Relaxed structures from a DFT study of Mg on Al's site at the Sb core of the 30° Shockley partial in AlSb (F-43m)

They can include metastable forms and reference structures, such as a clean host or a free molecule. Learned potentials proposed many of the starting structures, and made any amorphous part.

The defect in the dipole's cell (Al287MgSb288, charge +1), relaxed in r2SCAN:
576
Lattice="23.3494 -21.4254 1.0394 22.1577 21.4254 -0.9375 0 0 17.4789" pbc="T T T"
Sb 13.608 10.251 -0.408
Al 16.148 11.129 -0.27
Al 31.294 11.139 -0.324
Sb 18.719 6.675 -0.222
Sb 26.307 6.669 -0.181
Al 21.247 7.556 -0.183
Al 28.823 7.554 -0.236
Sb 21.223 10.235 -0.198
Sb 28.788 10.225 -0.241
Al 23.748 11.119 -0.19
Sb 16.18 13.814 -0.239
Al 18.718 14.696 -0.163
Al 26.27 14.687 -0.179
Al 26.382 3.996 -0.12
Sb 23.751 13.797 -0.15
Sb 18.791 17.377 -0.065
Sb 26.296 17.363 -0.091
Al 24 0.433 0.036
Al 21.328 18.282 -0.04
Al 16.538 0.425 0.062
Sb 14.12 -0.557 0.181
Al 14.166 -3.189 0.342
Al 29.272 -3.117 0.252
Sb 34.463 -3.91 0.414
Al 11.685 -6.862 0.514
Al 34.443 -6.615 0.52
Sb 11.718 -4.239 0.532
Sb 9.135 -7.634 0.648
Al 6.642 -3.15 0.779
Al 37.021 -3.07 0.908
Sb 6.655 -0.46 0.976
Al 4.222 0.491 1.069
Sb 44.898 -0.461 1.171
Al 42.399 0.448 1.24
Sb 4.603 3.146 1.32
Sb 37.196 -0.411 1.381
Al 7.179 4.011 1.384
Sb 7.236 6.693 1.493
Al 37.579 4.079 1.619
Sb 37.623 6.74 1.666
Al 9.787 7.558 1.693
Sb 12.426 3.048 1.785
Sb 35.074 3.252 1.815
Al 32.587 7.618 1.811
Sb 32.568 10.276 1.837
Al 12.341 11.171 1.754
Al 14.949 3.986 1.926
Sb 14.9 6.671 1.853
Sb 30.093 6.677 1.941
Al 17.434 7.559 1.948
Sb 17.423 10.241 1.927
Al 30.16 4.002 2.007
Sb 22.52 6.671 2.01
Al 25.041 7.554 2.004
Sb 25.009 10.229 1.992
Al 19.955 11.124 1.984
Al 27.527 11.112 1.952
Sb 19.974 13.805 2.025
Sb 27.518 13.783 1.988
Al 22.501 14.695 2.044
Sb 10.415 -0.684 2.064
Sb 32.744 -0.455 2.118
Sb 20.065 3.112 2.054
Sb 27.652 3.108 2.069
Al 22.588 3.996 2.075
Sb 22.557 17.374 2.142
Al 25.08 18.282 2.118
Sb 25.305 -0.457 2.216
Al 12.825 0.414 2.25
Al 20.246 0.443 2.246
Al 27.815 0.435 2.179
Sb 17.748 -0.451 2.293
Sb 20.401 -18.298 2.398
Al 22.92 -17.388 2.355
Sb 22.996 -14.713 2.445
Al 22.995 -6.688 2.45
Sb 22.932 -4.013 2.373
Al 17.881 -3.125 2.411
Al 25.453 -3.129 2.379
Al 17.976 -13.806 2.511
Al 25.525 -13.821 2.451
Sb 17.982 -11.137 2.539
Sb 25.55 -11.144 2.483
Al 28.083 -10.259 2.528
Al 20.498 -10.248 2.488
Sb 20.475 -7.575 2.468
Sb 28.075 -7.58 2.498
Sb 15.394 -4.069 2.529
Sb 30.565 -4.01 2.478
Al 33.091 -3.078 2.532
Al 15.432 -6.73 2.569
Al 30.607 -6.687 2.578
Al 10.403 -3.295 2.648
Al 35.054 0.715 2.63
Sb 33.162 -11.171 2.685
Al 12.937 -10.292 2.684
Sb 12.924 -7.634 2.721
Sb 35.714 -7.555 2.736
Al 7.872 -6.759 2.847
Sb 7.883 -4.098 2.914
Al 38.261 -6.704 2.975
Al 8.147 0.45 3.03
Sb 38.323 -4.021 3.071
Al 40.883 -3.146 3.165
Sb 3.058 -0.46 3.258
Al 0.573 0.461 3.314
Sb 41.151 -0.475 3.407
Al 38.651 0.398 3.52
Sb 8.492 3.083 3.559
Sb 38.802 3.099 3.758
Al 11.08 3.899 3.908
Sb 11.07 6.609 3.9
Al 36.369 7.608 3.871
Al 33.871 4.177 4.01
Sb 33.83 6.814 4.003
Al 13.603 7.545 4.014
Sb 13.607 10.245 3.962
Al 31.309 11.139 4.042
Sb 18.716 6.672 4.149
Al 28.831 7.567 4.13
Sb 28.796 10.239 4.127
Al 16.145 11.131 4.1
Sb 16.169 13.818 4.134
Sb 16.246 3.106 4.159
Sb 31.427 3.104 4.179
Al 18.78 3.993 4.223
Al 26.384 3.998 4.247
Sb 26.316 6.673 4.186
Al 21.245 7.556 4.188
Sb 21.225 10.235 4.171
Al 23.751 11.124 4.18
Sb 23.764 13.803 4.218
Al 18.708 14.695 4.212
Al 26.286 14.696 4.189
Al 31.525 0.409 4.328
Sb 23.872 3.109 4.268
Sb 18.769 17.376 4.318
Sb 26.34 17.377 4.273
Al 21.304 18.279 4.337
Sb 21.548 -0.454 4.415
Sb 29.024 -0.459 4.408
Al 16.406 0.439 4.437
Al 24.048 0.438 4.394
Sb 24.161 -18.287 4.539
Al 26.7 -17.381 4.55
Al 19.144 -17.399 4.596
Sb 26.781 -14.705 4.642
Al 21.736 -13.821 4.637
Sb 24.263 -7.578 4.643
Sb 19.159 -4.022 4.589
Sb 26.733 -4.021 4.586
Al 21.667 -3.127 4.553
Al 29.258 -3.122 4.628
Sb 13.878 -0.478 4.564
Sb 19.218 -14.721 4.68
Al 29.323 -13.822 4.706
Sb 21.755 -11.144 4.67
Sb 29.36 -11.138 4.726
Al 16.728 -10.267 4.741
Al 24.28 -10.254 4.664
Sb 16.71 -7.603 4.735
Al 19.216 -6.694 4.659
Al 26.791 -6.696 4.669
Al 14.104 -3.146 4.683
Sb 14.218 -11.164 4.838
Al 31.9 -10.247 4.844
Sb 31.915 -7.552 4.787
Sb 34.483 -3.907 4.778
Al 11.633 -6.703 4.891
Al 34.45 -6.614 4.886
Sb 11.597 -4.012 4.915
Sb 9.132 -7.62 5.017
Al 6.71 -3.157 5.143
Al 35.112 0.714 5.245
Al 37.062 -3.103 5.258
Sb 6.958 -0.473 5.266
Al 4.437 0.458 5.389
Sb 44.812 -0.463 5.575
Sb 37.429 -0.478 5.729
Al 42.316 0.45 5.652
Sb 4.636 3.132 5.678
Al 7.198 4.005 5.74
Sb 7.247 6.688 5.848
Al 37.604 4.081 5.958
Sb 37.632 6.74 6.037
Al 9.797 7.546 6.05
Sb 35.116 3.23 6.142
Al 12.341 11.171 6.121
Sb 12.392 3.045 6.195
Sb 14.892 6.66 6.23
Al 32.581 7.629 6.214
Sb 32.568 10.285 6.221
Al 14.94 3.972 6.314
Al 30.15 4.009 6.344
Sb 30.089 6.684 6.31
Al 17.431 7.553 6.32
Sb 17.422 10.236 6.294
Al 27.529 11.111 6.322
Sb 20.079 3.115 6.425
Sb 27.645 3.109 6.438
Al 22.599 3.998 6.444
Sb 22.525 6.673 6.378
Al 25.046 7.555 6.369
Sb 25.01 10.23 6.36
Al 19.955 11.121 6.353
Sb 19.979 13.802 6.39
Sb 27.517 13.782 6.363
Al 22.507 14.696 6.409
Sb 32.959 -0.395 6.475
Sb 22.569 17.375 6.499
Al 25.094 18.287 6.473
Sb 17.769 -0.457 6.584
Sb 25.282 -0.461 6.607
Al 20.265 0.445 6.57
Al 27.779 0.436 6.58
Al 22.906 -17.386 6.731
Sb 20.382 -18.296 6.774
Sb 22.988 -14.71 6.817
Al 25.516 -13.811 6.824
Sb 20.477 -7.577 6.847
Al 22.996 -6.691 6.825
Sb 15.386 -4.045 6.848
Sb 22.933 -4.017 6.752
Sb 30.589 -3.984 6.841
Al 17.884 -3.13 6.76
Al 25.452 -3.131 6.754
Al 12.667 0.426 6.79
Al 17.984 -13.809 6.88
Sb 17.988 -11.143 6.918
Sb 25.549 -11.135 6.853
Al 20.502 -10.25 6.862
Al 28.084 -10.248 6.9
Sb 28.083 -7.568 6.867
Al 15.433 -6.717 6.913
Al 30.617 -6.666 6.944
Al 33.122 -3.044 6.888
Sb 33.165 -11.18 7.047
Al 12.939 -10.294 7.022
Sb 12.93 -7.635 7.02
Sb 35.709 -7.555 7.107
Al 7.872 -6.764 7.226
Al 10.38 -3.279 7.211
Sb 7.866 -4.104 7.321
Al 38.254 -6.701 7.356
Sb 38.304 -4.017 7.469
Al 40.861 -3.136 7.549
Sb 3.123 -0.452 7.545
Al 0.626 0.461 7.627
Al 8.004 0.487 7.572
Sb 10.374 -0.66 7.816
Sb 41.052 -0.458 7.832
Al 38.545 0.472 7.979
Sb 8.463 3.118 7.95
Sb 38.784 3.146 8.143
Al 36.365 7.617 8.238
Al 11.064 3.925 8.311
Sb 11.061 6.629 8.274
Sb 13.608 10.25 8.33
Al 33.869 4.057 8.354
Sb 33.855 6.727 8.362
Al 13.601 7.553 8.388
Al 31.297 11.143 8.415
Sb 16.273 3.113 8.531
Sb 31.392 3.134 8.538
Sb 18.726 6.684 8.519
Al 28.825 7.557 8.503
Sb 21.227 10.24 8.542
Sb 28.791 10.229 8.498
Al 16.149 11.128 8.469
Al 23.752 11.124 8.549
Sb 16.18 13.813 8.5
Al 31.608 0.471 8.619
Sb 23.871 3.108 8.643
Al 18.796 4.008 8.591
Al 26.385 3.999 8.62
Sb 26.309 6.672 8.558
Al 21.254 7.563 8.556
Sb 23.756 13.802 8.589
Al 18.718 14.696 8.576
Al 26.276 14.692 8.56
Sb 26.304 17.368 8.647
Sb 29.101 -0.449 8.746
Sb 18.791 17.376 8.674
Al 21.329 18.282 8.699
Sb 14.124 -0.489 8.842
Sb 21.506 -0.452 8.786
Al 24.012 0.435 8.773
Al 16.579 0.454 8.774
Sb 24.173 -18.287 8.898
Al 26.712 -17.384 8.905
Al 21.652 -3.125 8.921
Al 19.143 -17.394 8.977
Sb 26.785 -14.708 9
Al 21.735 -13.819 9.012
Sb 21.76 -11.143 9.043
Al 24.284 -10.251 9.038
Sb 24.271 -7.575 9.015
Al 19.202 -6.691 9.028
Al 26.799 -6.689 9.039
Sb 19.14 -4.016 8.957
Sb 26.745 -4.013 8.955
Al 14.151 -3.169 9.045
Al 29.273 -3.116 8.992
Sb 19.218 -14.718 9.057
Al 29.328 -13.83 9.067
Sb 29.36 -11.144 9.091
Al 16.714 -10.262 9.107
Sb 16.69 -7.592 9.097
Sb 14.195 -11.139 9.211
Al 31.897 -10.244 9.202
Sb 31.909 -7.551 9.152
Sb 34.462 -3.909 9.153
Al 11.691 -6.861 9.253
Al 34.443 -6.613 9.257
Sb 11.716 -4.232 9.268
Sb 9.14 -7.628 9.388
Al 6.652 -3.145 9.521
Al 37.02 -3.07 9.647
Sb 6.708 -0.453 9.693
Al 4.257 0.489 9.796
Sb 44.898 -0.462 9.914
Al 42.399 0.448 9.981
Sb 37.193 -0.411 10.121
Sb 4.609 3.148 10.056
Al 7.18 4.017 10.132
Sb 7.237 6.699 10.227
Al 37.578 4.08 10.36
Sb 37.624 6.74 10.407
Al 9.783 7.579 10.413
Sb 12.436 3.075 10.546
Al 12.343 11.178 10.49
Sb 35.074 3.253 10.555
Sb 14.907 6.684 10.595
Al 32.588 7.622 10.55
Sb 32.57 10.281 10.577
Sb 10.459 -0.658 10.743
Al 14.963 4.002 10.681
Al 30.16 4.004 10.747
Sb 22.525 6.675 10.75
Sb 30.095 6.68 10.68
Al 17.442 7.567 10.691
Al 25.046 7.559 10.743
Sb 17.427 10.248 10.666
Sb 25.013 10.234 10.731
Al 19.959 11.129 10.724
Al 27.532 11.118 10.691
Sb 27.525 13.79 10.727
Sb 20.075 3.117 10.8
Sb 27.653 3.109 10.809
Al 22.596 4 10.816
Sb 19.977 13.809 10.764
Al 22.505 14.698 10.783
Sb 32.743 -0.455 10.859
Al 27.815 0.436 10.921
Sb 22.562 17.377 10.88
Al 25.087 18.284 10.857
Sb 25.304 -0.456 10.958
Sb 17.762 -0.449 11.007
Al 12.865 0.442 10.972
Al 20.256 0.447 10.968
Sb 20.401 -18.298 11.139
Al 22.921 -17.388 11.096
Sb 22.932 -4.012 11.115
Al 17.881 -3.124 11.141
Al 25.454 -3.128 11.119
Sb 22.996 -14.713 11.186
Al 25.525 -13.821 11.193
Sb 25.551 -11.143 11.224
Al 20.499 -10.247 11.229
Sb 20.476 -7.574 11.211
Sb 28.075 -7.58 11.239
Al 22.995 -6.687 11.19
Sb 15.387 -4.048 11.238
Sb 30.565 -4.009 11.218
Al 17.976 -13.805 11.253
Sb 17.983 -11.136 11.282
Al 28.084 -10.258 11.268
Al 15.429 -6.715 11.29
Al 30.607 -6.686 11.317
Al 33.091 -3.078 11.271
Sb 33.16 -11.155 11.411
Al 12.937 -10.28 11.426
Al 10.414 -3.269 11.386
Al 35.053 0.716 11.371
Sb 12.922 -7.618 11.467
Sb 35.714 -7.55 11.473
Al 7.88 -6.749 11.587
Al 38.262 -6.701 11.713
Sb 7.895 -4.086 11.653
Sb 38.324 -4.019 11.809
Al 8.184 0.468 11.759
Al 40.884 -3.145 11.903
Sb 3.082 -0.458 11.986
Al 0.59 0.46 12.047
Sb 41.15 -0.475 12.146
Al 38.65 0.399 12.26
Sb 8.507 3.102 12.295
Sb 38.803 3.099 12.498
Al 11.082 3.98 12.649
Sb 11.062 6.67 12.615
Al 36.368 7.613 12.61
Al 33.871 4.178 12.749
Sb 33.831 6.816 12.743
Sb 13.611 10.261 12.7
Al 13.607 7.565 12.755
Al 16.149 11.14 12.84
Al 31.312 11.147 12.781
Sb 16.25 3.112 12.906
Sb 31.427 3.105 12.919
Sb 18.721 6.679 12.89
Sb 26.318 6.674 12.926
Al 21.249 7.561 12.927
Al 28.832 7.571 12.869
Sb 21.228 10.24 12.911
Sb 28.799 10.243 12.866
Al 23.754 11.127 12.919
Sb 16.172 13.826 12.873
Al 26.289 14.7 12.928
Sb 23.872 3.11 13.011
Al 18.778 4 12.965
Al 26.384 3.999 12.987
Sb 23.766 13.806 12.957
Al 18.711 14.7 12.951
Sb 26.346 17.38 13.012
Sb 29.022 -0.46 13.15
Al 16.42 0.436 13.144
Al 24.038 0.438 13.134
Al 31.523 0.409 13.069
Sb 18.773 17.379 13.056
Al 21.308 18.281 13.075
Sb 13.933 -0.464 13.233
Sb 21.535 -0.451 13.155
Sb 24.165 -18.287 13.277
Al 19.145 -17.398 13.336
Al 26.705 -17.383 13.29
Sb 19.15 -4.015 13.327
Sb 26.732 -4.02 13.327
Al 21.66 -3.123 13.29
Sb 19.219 -14.72 13.422
Sb 26.785 -14.707 13.381
Al 21.736 -13.82 13.377
Al 29.327 -13.822 13.447
Sb 21.755 -11.143 13.411
Al 24.28 -10.253 13.405
Sb 24.262 -7.577 13.384
Al 19.211 -6.688 13.396
Al 26.792 -6.695 13.41
Al 14.114 -3.11 13.396
Al 29.258 -3.122 13.369
Sb 29.362 -11.138 13.466
Al 16.724 -10.255 13.477
Sb 16.701 -7.587 13.466
Sb 31.916 -7.552 13.526
Sb 34.483 -3.906 13.518
Sb 14.217 -11.158 13.577
Al 31.901 -10.246 13.582
Al 11.63 -6.662 13.634
Al 34.451 -6.613 13.626
Sb 11.596 -3.964 13.671
Sb 9.137 -7.611 13.758
Al 6.718 -3.152 13.885
Al 37.063 -3.102 13.997
Sb 6.984 -0.47 13.999
Al 35.112 0.715 13.986
Al 4.457 0.456 14.123
Sb 44.82 -0.461 14.306
Al 42.321 0.451 14.387
Sb 4.64 3.13 14.416
Sb 37.429 -0.477 14.469
Al 7.202 4 14.485
Sb 7.252 6.686 14.588
Al 37.604 4.082 14.697
Sb 37.632 6.742 14.775
Al 9.799 7.556 14.792
Sb 12.36 3.139 14.866
Sb 35.116 3.231 14.881
Al 12.342 11.175 14.862
Al 14.899 3.996 15.037
Sb 14.904 6.683 14.966
Sb 30.088 6.684 15.049
Al 32.581 7.631 14.953
Sb 17.427 10.248 15.033
Sb 32.567 10.288 14.959
Al 30.149 4.009 15.084
Sb 22.522 6.67 15.118
Al 17.436 7.567 15.059
Al 25.043 7.552 15.109
Sb 25.007 10.226 15.1
Al 19.959 11.127 15.092
Al 27.525 11.106 15.062
Sb 19.981 13.807 15.13
Sb 27.51 13.775 15.103
Al 22.509 14.698 15.148
Sb 32.959 -0.395 15.215
Sb 20.072 3.113 15.166
Sb 27.644 3.109 15.179
Al 22.592 3.995 15.185
Sb 22.57 17.377 15.238
Al 25.095 18.288 15.212
Sb 17.745 -0.451 15.331
Sb 25.273 -0.46 15.348
Al 20.244 0.44 15.314
Al 27.772 0.435 15.32
Sb 20.385 -18.296 15.512
Al 22.909 -17.386 15.469
Sb 22.926 -4.014 15.491
Al 17.87 -3.122 15.499
Al 25.447 -3.131 15.493
Mg 12.648 0.454 15.525
Sb 22.991 -14.711 15.556
Al 17.982 -13.803 15.619
Al 25.52 -13.813 15.563
Sb 25.552 -11.136 15.593
Al 28.087 -10.25 15.64
Al 20.499 -10.245 15.601
Sb 20.471 -7.572 15.586
Sb 28.085 -7.569 15.607
Al 15.428 -6.7 15.648
Al 22.991 -6.688 15.563
Sb 15.371 -4.031 15.582
Sb 30.591 -3.987 15.582
Al 33.122 -3.045 15.629
Sb 17.984 -11.134 15.655
Al 30.619 -6.67 15.686
Sb 33.165 -11.172 15.789
Al 12.937 -10.284 15.759
Sb 12.925 -7.624 15.756
Sb 35.71 -7.551 15.848
Al 7.863 -6.772 15.965
Al 10.355 -3.246 15.987
Al 38.255 -6.699 16.096
Sb 7.857 -4.119 16.061
Sb 38.305 -4.015 16.208
Al 40.862 -3.135 16.287
Sb 3.126 -0.451 16.277
Al 7.977 0.457 16.349
Al 0.629 0.461 16.361
Sb 41.056 -0.457 16.568
Sb 10.319 -0.663 16.662
Al 38.548 0.472 16.717
Sb 8.455 3.099 16.691
Sb 38.785 3.146 16.881
Al 11.059 3.933 17.007
Sb 11.053 6.636 17.023
Al 36.364 7.618 16.975
Al 33.869 4.057 17.093
Sb 33.855 6.728 17.101
Al 13.596 7.553 17.123
Sb 16.244 3.093 17.252
Sb 31.392 3.133 17.277
Al 18.768 3.995 17.325
Al 31.607 0.471 17.357
Sb 23.867 3.106 17.382
Sb 21.49 -0.451 17.533
Sb 29.1 -0.45 17.483
Sb 24.175 -18.288 17.637
Al 26.714 -17.386 17.643
Al 19.144 -17.393 17.714
Sb 26.789 -14.71 17.74
Al 21.736 -13.819 17.749
Sb 19.131 -4.012 17.697
Sb 26.744 -4.013 17.693
Al 21.644 -3.124 17.662
Sb 19.217 -14.716 17.793
Al 29.333 -13.834 17.807
Sb 21.759 -11.142 17.78
Sb 29.362 -11.147 17.833
Al 16.711 -10.254 17.845
Al 24.284 -10.251 17.775
Sb 16.683 -7.583 17.836
Sb 24.269 -7.575 17.752
Al 19.197 -6.686 17.768
Al 26.798 -6.69 17.777
Sb 14.194 -11.139 17.944
Sb 31.911 -7.556 17.896
Al 31.9 -10.252 17.951
